When neutral antisite W on the Al sublattice (WAl) (site 2 of 5) in trigonal ordered W<sub>0.5</sub>Mo<sub>0.5</sub>Al<sub>5</sub> (space group P312) (36-atom cell) is calculated with r2SCAN, the mean density of states in a window of roughly ±0.4 eV centred on E<sub>F</sub> is 0.280 states/eV per atom. We ran r2SCAN+SOC on W-site Nb (Nb<sub>W</sub>) (next to 8 V) in trigonal V5 W4 (space group P-3m1) (1 in 16) and found that its mean density of states in a window of roughly ±0.4 eV centred on E<sub>F</sub> is 1.007 states/eV per atom. When Ru substituting for Nb in GdNbO4 (space group C2/c) (1 in 4) is calculated with PBEsol, the highest spin magnetic moment among all atomic sites is 6.873 μB. We ran r2SCAN on Mn substituting for Ge (site 3 of 3) in CaGe2O5 (space group P-1) (1 in 8) and found that its substitutional energy is 0.80 eV. When the neutral Hf vacancy (VHf) in tetragonal Cu1 Ga1 Hf4 (space group P4/mcc) (24-atom cell, from the pure elements) is calculated with PBEsol, the ΔE<sub>f</sub> is 2.90 eV. We ran r2SCAN+SOC on the (1 0 0) surface of tetragonal Ag2 Al2 Sr1 (space group I4/mmm) (6.5 Å film) and found that its mean density of states in a window of roughly ±0.2 eV centred on E<sub>F</sub> is 0.438 states/eV per atom. We ran PBEsol on cubic Au1 Ir1 Nb6 (space group Pm-3) and found that its E<sub>form</sub> is -0.29 eV/atom. When the (0 1 0) surface of monoclinic Ga2 S1 Se1 Te1 (space group Cc) (10.3 Å film) is calculated with LDA (remark: doubtful: it includes the strain energy of another functional's geometry), the surface energy σ is 0.66 J m⁻².